Computed values

monoclinic hafnia, Lu_Hf–Lu_Hf pair, M_tot = 1 μ_B at q = -1, M_tot = 0 μ_B at q = -2, metastable state at q = -1 | r2SCAN (remark: one charge is never the lowest (negative U); the pair isn't bound at some charges; such energies were too low in their lab check) | vertical photoluminescence energy for electron capture at charge -1 3.98 eV
t-Hf₀.₅Zr₀.₅O₂:Tb (P42/nmc) with 6.25% Tb on the cation sublattice and 1.56% charge-compensating V_O on the O sublattice, relaxed lattice parameters and positions (zero stress), one Hf₁₅Zr₁₅Tb₂O₆₃ SQS, no configurational averaging | r²SCAN+rVV10 | average AIM (Bader) charge of Tb 2.22 e | average AIM (Bader) charge of Hf 2.73 e | average AIM (Bader) charge of Zr 2.70 e | average AIM (Bader) charge of O -1.36 e
bare Ru(0001) surface, band of the skeletal bend at N bonded to two C and two Ru (mixed with the rock of CH3 bonded to N; the higher in wavenumber of 2 such; one mode per cell) at the reacting site before the step SiMe3* → SiMe2* + Me* (earlier: SiMe3(NMe2) dissociates at its bond to NMe2), cell area 1.0 nm² | PBEsol (remark: not checked against measurements) | surface-normal component of the infrared intensity per cell 0.1 km/mol
ordered Hf₀.₅Zr₀.₅O₂ (Pc, No. 7), La_Zr–La_Hf pair, ordered alloy, ground-state structure in each charge state | HSE06 (remark: not checked against measurements) | relaxation volume ΔV_rel of the 0 charge state 29.3 Å³ | dE_f/dε for biaxial strain in the (001) plane, tension positive, q = 0 -508 meV/% | strain coefficient of the formation energy for uniaxial stress along [100], tension positive, charge state q = 0 -132 meV/%
wet-etch step in which aqueous H₂O₂ breaks the Sn-O bond of the SnO₂ cluster model Sn(OH)₃-OSn(OH)₃ while keeping its own O-O bond, explicit solvation by 3 further H2O, 1 mol dm⁻³ etchant, mechanism in which the metal first coordinates the new ligand | r²SCAN-D4/SMD//B3LYP-D4 (remark: this method missed its lab check; no saddle was found, so a constrained structure stands in for it; includes the metal's uptake of water; the metal may hold too few waters; forms with a further bridge, which can be much lower, were left out) | Gibbs free energy of the first transition state (Sn-O bond formation) relative to the separated reactants at 25 °C -68.5 kJ mol⁻¹
pristine Al(111), O atom (bonded to C, and to Al of the surface) of intact adsorbed HCOOH, θ = 0.91 nm⁻² | r²SCAN ΔSCF on r²SCAN+rVV10 geometries (remark: its lab check passed, but had no case like this) | O 1s binding energy (referenced to the Fermi level, calibrated to one measured line) 531.09 eV
N on O's site near the interface of Al2O3 on GaN(0001), 4.7 Å into the amorphous Al2O3 from interface 1, the Ga face, (0001), of GaN against Al2O3, at a site bonded to 3 Al, Fermi level at the VBM of GaN, against N2 molecules and O2 molecules | r2SCAN (remark: one site in one model; not checked against measurements) | E_f (q = +1) 5.79 eV | E_f (q = 0) 5.26 eV | E_f (q = -1) 5.83 eV
HF₂⁻-mediated Si–O bond scission in the SiO₂ model cluster SiF₃-OSiH₃ in water, 3 additional explicit water molecules, 1 M etchant, associative mechanism | r²SCAN-D4/SMD//B3LYP-D4 (remark: this method missed its lab check; the change with temperature is unreliable) | decadic logarithm of the Eyring–Polanyi rate per bond in s⁻¹ at 80 °C with etchant at 1 mol dm⁻³ 9.0
Mo₃Al (Pm-3n, No. 223), vacancy-mediated Zr diffusion, Mo-site substitutional–vacancy pair, vacancy also on the Mo site | PBEsol on r²SCAN geometries (remark: not checked against measurements) | impurity–vacancy binding energy (positive if attractive) 0.66 eV
cubic BN (F-43m) with Si on 3.12% of the N sites (2.7×10²¹ cm⁻³), periodic array of neutral dopants, at the undoped r2SCAN lattice, site symmetry 3m, no spin-orbit coupling | r2SCAN (remark: not checked against measurements; another form is close in energy, and other methods may prefer it) | majority-spin VB edge shift (doped − undoped), lowest split level -0.490 eV | spectral weight, lowest split VBM level (majority spin) 21 % | energy of the second-lowest majority-spin VBM-derived level relative to the undoped VBM -0.427 eV | majority-spin spectral weight carried by the second-lowest level arising from the splitting of the valence band maximum (VBM) 48 % | shift on doping of the third-lowest level into which the valence band edge splits, majority spin 1.372 eV | third-lowest split VB-edge level spectral weight, majority spin 11 %
O diffusion along the Σ5(210)[001] STGB in fcc Ag | PBEsol (remark: the same calculation in r2SCAN missed its lab check) | energy barrier for interstitial oxygen migration parallel to [001] 0.25 eV | energy barrier for interstitial oxygen migration parallel to [1-20] 0.33 eV
the reaction Cu(hfac)(cod)* → Cu(cyclo[CCH2CH2CHCHCH2CH2CH])(hfac)* + H* on Al-terminated θ-CuAl2(001) precovered with 1.6 CH3CH(CH2)CH3 per nm², 1.83 nm² cell, cod: 1,5-cyclooctadiene, hfac: hexafluoroacetylacetonate | rev-vdW-DF2 (remark: this method missed its lab check on clean surfaces' barriers; the layer has a lower arrangement that the search missed; the barrier may be too high, as the path starts above the reactants' lowest state; the barrier may be too low, as DFT didn't follow the whole path; the clean surface was searched harder than the layer; the clean surface's value is doubtful; it binds differently on the clean surface) | transition-state destabilisation relative to the clean surface, both energies referenced to the gas (positive = less stable) -0.72 eV
gaseous HfCp(NMe2), name: (cyclopentadienyl)(dimethylamido)hafnium | binary-encounter-Bethe (BEB) theory on G0W0 levels//ωB97X-D3(BJ) (remark: not checked against measurements; spin-contaminated) | total cross section for ionization by electron impact at 8 eV 1.25 Å² | total cross section for ionization by electron impact at 10 eV 2.92 Å² | total cross section for ionization by electron impact at 12 eV 4.85 Å² | total cross section for ionization by electron impact at 15 eV 7.99 Å² | total cross section for ionization by electron impact at 20 eV 13.7 Å² | total cross section for ionization by electron impact at 30 eV 21.4 Å²
C-doped InN (P63mc, 6.25% of In sites substituted, 2.0×10²¹ cm⁻³), neutral dopants in periodic images, cell of undoped host at r2SCAN, C_s, no SOC | r2SCAN (remark: not checked against measurements; the host is distorted throughout the cell; one dopant per cell can't show mixed charge states) | number of free electrons per dopant atom 1
bare (100)-oriented germanium surface with asymmetric dimers in a primitive (2×2) pattern, Cl atom (in Cl3Zr; bonded to Zr, and to Ge of the surface) of the adsorbed product of the step ZrCl4 → ZrCl3* + Cl*, θ = 0.78 nm⁻² | HSE06 ΔSCF on r²SCAN+rVV10 geometries (remark: its lab check passed, but had no case like this; the product may have lower forms) | Cl 2p3/2 core ionization energy (relative to the vacuum level of the surface with no adsorbate, calibrated using one experimental peak) 203.39 eV
ordered Ga₀.₇₅Al₀.₂₅P (P-43m, No. 215), Pd_Al, ordered alloy | r2SCAN | r_min(Pd–P), charge state q = +2 2.34 Å | off-centre displacement of the Pd atom at charge +2 0.08 Å | r_min(Pd–P), charge state q = -2 2.34 Å | off-centre displacement of the Pd atom at charge -2 0.02 Å | r_min(Pd–P), charge state q = -3 2.32 Å | off-centre displacement of the Pd atom at charge -3 0.02 Å
transition state of the gas-phase reaction Hf(CH3)2Cp2 + Si(OH)3(Si(OH)3) → Hf(Si(OH)3)(CH3)2Cp + Si(OH)3(cyclo[CHCHCHCHCH]), singlet path; second reactant: a molecular model of an oxygen vacancy, which is an Si-Si bond; surface modeled: silica | ωB97X-D3(BJ) (remark: another of the model's groups binds in the highest saddle, which may lie too low) | Si-C distance (forming bond) 2.25 Å | MBO of the forming Si–C bond 0.48
cassiterite (tin dioxide), Sbᵢ, lowest-energy state along the hop path | r2SCAN (remark: not checked against measurements) | P_min (q = +3, E_F at VBM), lowest principal value of the elastic dipole tensor P_ij (P > 0 for expansion) 25.6 eV | median eigenvalue of P_ij for q = +3 and E_F = E_v (positive = lattice expansion) 33.4 eV | P_max(q = +3, E_F = E_VBM), largest eigenvalue of the elastic dipole tensor (positive = expansion) 35.0 eV
indium gallium oxide (amorphous, 1 In per 1 Ga), O atom (bonded to 3 Ga; 3.15 Å from the defect) at an O vacancy with one H 2.1 Å away (charge -1; as H on metal; the missing O was bonded to 2 In and 1 Ga; the metals nearest to the vacant site are Ga at 1.6 Å, In at 2.0 Å, In at 2.2 Å, In at 3.7 Å and Ga at 3.7 Å) | LAK on r²SCAN geometries (remark: such values missed their lab check; a learned potential made the glass; it may ionize in a larger cell; metals trap two of the electrons, and in HSE06 such forms are almost never as stable as charge +1) | C_Q(¹⁷O) 5.34 MHz
zinc-blende GaAs (F-43m), O on As's site next to interstitial H, net spin 0 μB at charge +2 and 1 μB at charge +1 | r2SCAN (remark: one charge is never the lowest (negative U); one vibration describes it poorly; such values missed their lab check) | electron–phonon coupling strength (Huang–Rhys factor) in charge state +2, from the geometry of charge state +1 21 | 1D effective phonon energy ħΩ, charge +2, +2/+1 CCD 22 meV | electron–phonon coupling strength (Huang–Rhys factor) in charge state +1, from the geometry of charge state +2 21 | 1D effective phonon energy ħΩ, charge +1, +2/+1 CCD 24 meV | emission FWHM at 0 K for electron capture in charge state +2 0.11 eV
niobium arsenide (NbAs) (I4₁md, No. 109), freestanding (100) thin film (t = 0.69 nm), 4-atomic-layer slab, ordered F adsorption on the top side at a coverage of 2.4 × 10¹⁴ atoms/cm², conduction along [010] at 300 K | r2SCAN (remark: not checked against measurements; a slightly lower magnetic state may exist) | ballistic electrical conductance per unit transverse length 2.85 G₀/nm | G_ballistic/A 0.318 ×10¹⁵ S/m² | ratio of ballistic conductance per cross-sectional area to that of the bulk 6.31 | conductivity ratio σ/σ_bulk assuming equal, constant relaxation times 2.92
interstitial C at the Σ5 (210)[001] symmetric tilt grain boundary in fcc Cu, one C atom per 0.14 nm² of boundary, pulled along its normal at 0 K with the lateral lattice held, 30-site bicrystal 3.6 Å across at its narrowest with boundaries 12 Å apart, strain counted from the clean bicrystal's length, tension positive | PBEsol | σ_n at ε = 18% 20.9 GPa | σ_n at ε = 21% 22.0 GPa | σ_n at ε = 24% 22.8 GPa | σ_n at ε = 25.5% 23.0 GPa
pristine (-111) facet of m-ZrO₂, C atom (bonded to H and 3 F) of intact adsorbed CHF3, θ = 0.75 nm⁻² | HSE06 ΔSCF on r²SCAN+rVV10 geometries (remark: its lab check passed, but had no case like this; less sure, as electrons probably drifted into a level that the hole pulls down) | C 1s core ionization energy (relative to the vacuum level of the surface with no adsorbate, calibrated using one experimental peak) 298.09 eV
clean (001) face of TiSi₂ in the C54 structure, Cl atom (in C2H6ClSi; bonded to Si, and to Ti of the surface) of reacted SiMe2Cl2 (split into C2H6ClSi (on Si and Ti) and Cl (on Ti)), θ = 0.64 nm⁻² | r²SCAN ΔSCF on r²SCAN+rVV10 geometries (remark: its lab check passed, but had no case like this; the thin slab distorts; the surface is metastable, as it has a lower form; other products may be lower) | Cl 2p3/2 binding energy (referenced to the Fermi level, calibrated to one measured line) 200.08 eV